DFT results

compound & system & theory & scissile C–H bond distance [Å] & MBO of the C–H bond that breaks in the reaction & r_N–H (bond formed during the reaction) [Å] & Mayer bond order (MBO) of the N–H bond created during the reaction \\
\hline
Ta(CH$_{3}$)$_{3}$Cl$_{2}$···NH$_{2}$ pre-reaction complex for gas-phase abstraction leading to Ta(CH$_{2}$)(CH$_{3}$)$_{2}$Cl$_{2}$ + NH$_{3}$ & 2S+1 = 2 & ωB97X-D3(BJ) & 1.10 & 0.95 & 2.68 & 0.00 \\